| Formula | System | Theory | Remark | Result |
|---|---|---|---|---|
| a Ge dangling bond (backed by two Si and one Ge) near the interface of SiO2 on relaxed Si0.25Ge0.75(001) | 1.4 Å into the Si0.25Ge0.75 from interface 1, total charge +1, reaction: Ge-H → bare Ge + H in a nearby bond | r²SCAN | one path at one site in one model; only H's modes are counted; the same calculation in HSE06 missed its lab check | vibrational zero-point term in the forward activation barrier for ¹H -0.071 eV; ZPE correction to the forward barrier (D) -0.050 eV; ΔZPE‡_rev (H) -0.053 eV; ΔZPE of the reverse barrier with deuterium -0.038 eV; ZPE correction to the reaction energy (H) -0.018 eV; change in reaction energy due to zero-point energy, deuterated -0.012 eV |
| bare Al(111) | ordered monolayer of the amine C6H7N (R-NH2 → RNH2*, R = phenyl), 3.63 molecules per nm², 1 per cell | rev-vdW-DF2 | not checked against measurements; a thicker slab binds a little more weakly | per-molecule reaction energy ΔE_r (from the uncoated surface and gaseous reactant, ΔE_r < 0 favorable) -0.83 eV; reaction energy per unit area relative to the uncoated surface and gas-phase molecules (negative = favorable) -3.0 eV/nm² |